Simulation summary

CsGaCr2O8 (space group C2/m) | HSE06 | calculated Eg (direct) 3.95 eV